Computed values

When orthorhombic BeHg4STe4 (Imm2) is calculated with r2SCAN, the density is 7.360 g cm⁻³, the nearest-neighbor distance averaged over all atoms is 2.673 Å, the unit-cell edge length a is 4.352 Å, the b-axis length is 4.409 Å, the lattice constant c is 31.84 Å and the ⟨d⟩ from the Be site to its 4 NNs is 2.436 Å.

We ran PBEsol on tetragonal TaCdAg (P4/nmm) and found that its density is 12.47 g cm⁻³, its nearest-neighbor distance averaged over all atoms is 2.838 Å, its unit-cell edge length a is 2.838 Å, its lattice constant c is 13.27 Å and its ⟨d⟩ from the Cd site to its 12 NNs is 2.949 Å.

We ran r2SCAN on tetragonal BeCdSn2Sb4 (I-42m) and found that its density is 5.608 g cm⁻³, its nearest-neighbor distance averaged over all atoms is 2.600 Å, its unit-cell edge length a is 6.356 Å, its lattice constant c is 12.40 Å and its mean Sb NN distance is 2.461 Å.

When monoclinic GaVO4 (C2/m) is calculated with r2SCAN, the density is 4.518 g cm⁻³, the nearest-neighbor distance averaged over all atoms is 1.771 Å, the unit-cell edge length a is 12.03 Å, the b-axis length is 3.615 Å, the lattice constant c is 6.549 Å and the lattice parameter β (conventional cell) is 107.6 deg.

Measurements on unstrained CaF2 (Fm-3m) find a density of 3.19 g/cm³ (298 K, Eu-activated). We ran r2SCAN on CaF2 (Fm-3m) (+1% biaxial strain in the (110) plane) and found that its density is 3.186 g cm⁻³, its nearest-neighbor distance averaged over all atoms is 2.354 Å, its shortest Ca–neighbor distance in the first coordination shell is 2.354 Å, its distance from calcium to the furthest atom in its first coordination sphere is 2.375 Å and its lattice strain perpendicular to the (110) planes is -0.838 %.

We ran r2SCAN on monoclinic ZnHgSSe (Cc) and found that its density is 6.491 g cm⁻³, its nearest-neighbor distance averaged over all atoms is 2.425 Å, its unit-cell edge length a is 8.224 Å, its b-axis length is 8.221 Å, its lattice constant c is 6.998 Å and its lattice parameter β (conventional cell) is 125.4 deg.

We ran r2SCAN on Mg2PI (R3m) and found that its density is 3.361 g cm⁻³, its nearest-neighbor distance averaged over all atoms is 2.687 Å, its unit-cell edge length a is 4.006 Å, its lattice constant c is 22.03 Å and its ⟨d⟩ from the Mg site to its 3 NNs is 2.600 Å.

When VTi3C2N2 (P4/mmm) is calculated with r2SCAN, the density is 5.390 g cm⁻³, the nearest-neighbor distance averaged over all atoms is 2.111 Å, the unit-cell edge length a is 4.221 Å, the lattice constant c is 4.262 Å and the ⟨d⟩ from the V site to its 6 NNs is 2.118 Å.